W diffusion along the coincidence interface of Rh(111) with Al-terminated α-Al2O3(0001) (matched at 3:1 surface cells, rotated by 30°, Al2O3 strained by -2.2% and -2.2%) was studied in DFT (r2SCAN) (remark: this method missed its lab check; an idealized interface; the cell's two interfaces act on each other across the thin layer), where its activation energy including any defect formation (along [-101]) equals 3.10 eV, its activation energy including any defect formation (along [1-21]) equals 3.10 eV, its activation energy in the easiest direction minus the bulk's equals -1.07 eV and its activation energy in the easiest direction minus the bulk's, plus the segregation energy equals -1.40 eV.

Within DFT (r2SCAN), Mg diffusion along the coincidence interface of Cu(111) with C-terminated 3C-SiC(-1-1-1) (matched at 13:9 surface cells, rotated by 13.9°, SiC strained by -1.4% and -1.4%) (remark: this method missed its lab check; an idealized interface) is found to have an activation energy including any defect formation (along [-101]) of 1.29 eV, an activation energy including any defect formation (along [1-21]) of 1.29 eV, an activation energy in the easiest direction minus the bulk's of -0.50 eV and an activation energy in the easiest direction minus the bulk's, plus the segregation energy of -1.55 eV.

Within DFT-PBEsol, N diffusion along the Σ11 (113)[1-10] symmetric tilt grain boundary in bcc Mo (remark: the same calculation in r2SCAN missed its lab check) is found to have an activation energy including any defect formation (along [1-10]) of 1.30 eV, an activation energy including any defect formation (along [33-2]) of 3.32 eV, an activation energy in the easiest direction minus the bulk's of 0.51 eV and an activation energy in the easiest direction minus the bulk's, plus the segregation energy of -1.98 eV.

Within DFT-PBEsol, migration of Cl atoms through the bulk ruthenium lattice (remark: the same calculation in r2SCAN missed its lab check) is found to have an activation energy including any defect formation of 4.08 eV.

In diffusion in bulk Ir was studied in DFT-PBEsol (remark: the same calculation in r2SCAN missed its lab check), where its activation energy including any defect formation equals 4.28 eV.

Within DFT (r2SCAN), diffusion of Mg along the Σ11 (113)[11̄0] symmetric tilt GB in fcc Cu (remark: this method missed its lab check) is found to have an activation energy including any defect formation (along [1-10]) of 1.38 eV, an activation energy including any defect formation (along [33-2]) of 1.71 eV, an activation energy in the easiest direction minus the bulk's of -0.41 eV and an activation energy in the easiest direction minus the bulk's, plus the segregation energy of -0.65 eV.

Co grain-boundary diffusion in fcc Rh along the Σ5 (210)[001] symmetric tilt boundary was studied in DFT-PBEsol (remark: the same calculation in r2SCAN missed its lab check), where its activation energy including any defect formation (along [001]) equals 1.73 eV, its activation energy including any defect formation (along [1-20]) equals 2.37 eV, its activation energy in the easiest direction minus the bulk's equals -2.06 eV and its activation energy in the easiest direction minus the bulk's, plus the segregation energy equals -2.33 eV.

W diffusion along the coincidence interface of Ru(0001) with Al-terminated α-Al2O3(0001) (matched at 3:1 surface cells, rotated by 30°, Al2O3 strained by -1.6% and -1.6%) was studied in RPBE (remark: the same calculation in r2SCAN missed its lab check; an idealized interface; not relaxed in its magnetic state; the cell's two interfaces act on each other across the thin layer), where its activation energy including any defect formation (along [2-1-10]) equals 3.02 eV and its activation energy including any defect formation (along [01-10]) equals 3.02 eV.

Within RPBE, Rh self-diffusion along the coincidence interface of Rh(111) with N-terminated wurtzite AlN(000-1) (matched at 4:3 surface cells, rotated by 30°, AlN strained by -0.1% and -0.1%) (remark: the same calculation in r2SCAN missed its lab check; an idealized interface) is found to have an activation energy including any defect formation (along [-101]) of 1.85 eV and an activation energy including any defect formation (along [1-21]) of 1.85 eV.

Within DFT (r2SCAN), F migration along the N-terminated Cu(111)/TiN(111) coincidence interface (matched at 4:3 surface cells, rotated by 30°, TiN strained by -2.4% and -2.4%) (remark: this method missed its lab check; an idealized interface) is found to have an activation energy including any defect formation (along [-101]) of 0.70 eV and an activation energy including any defect formation (along [1-21]) of 0.70 eV.

B migration along a Σ3 [11̄0](112) symmetric tilt boundary of bcc-W was studied in RPBE (remark: the same calculation in r2SCAN missed its lab check), where its activation energy including any defect formation (along [1-10]) equals 2.33 eV, its activation energy including any defect formation (along [11-1]) equals 2.67 eV, its activation energy in the easiest direction minus the bulk's equals 0.77 eV and its activation energy in the easiest direction minus the bulk's, plus the segregation energy equals -0.78 eV.

Within DFT-PBEsol, Sn diffusion along the coincidence interface of Cu(111) with Ta-terminated trigonal Ta2N(0001) (matched at 13:9 surface cells, rotated by 13.9°, Ta2N strained by -1.2% and -1.2%) (remark: the same calculation in r2SCAN missed its lab check; an idealized interface) is found to have an activation energy including any defect formation (along [-101]) of 1.65 eV, an activation energy including any defect formation (along [1-21]) of 1.65 eV, an activation energy in the easiest direction minus the bulk's of -0.12 eV and an activation energy in the easiest direction minus the bulk's, plus the segregation energy of -0.47 eV.

N diffusion along the coincidence interface of Ru(0001) with Ta-terminated WC-type TaN(0001) (matched at 16:13 surface cells, rotated by 13.9°, TaN strained by 2.2% and 2.2%) was studied in DFT (r2SCAN) (remark: this method missed its lab check; an idealized interface), where its activation energy including any defect formation (along [2-1-10]) equals 2.47 eV, its activation energy including any defect formation (along [01-10]) equals 2.47 eV, its activation energy in the easiest direction minus the bulk's equals 1.46 eV and its activation energy in the easiest direction minus the bulk's, plus the segregation energy equals -1.70 eV.

Ti diffusion along the coincidence interface of Cu(111) with Ru(0001) (matched at 13:12 surface cells, rotated by 16.1°, Ru strained by -2.7% and -2.7%) was studied in DFT (r2SCAN) (remark: this method missed its lab check; an idealized interface), where its activation energy including any defect formation (along [-101]) equals 1.58 eV, its activation energy including any defect formation (along [1-21]) equals 1.58 eV, its activation energy in the easiest direction minus the bulk's equals -0.29 eV and its activation energy in the easiest direction minus the bulk's, plus the segregation energy equals -1.28 eV.